DFT results

When In6Te2Se3S in Cm ((010) in-plane biaxial strain of -3%) is calculated with PBE+D3(BJ), the d_max from S to its first coordination shell is 2.580 Å and the ε_⊥ (normal to the (010) plane) is 1.865 %.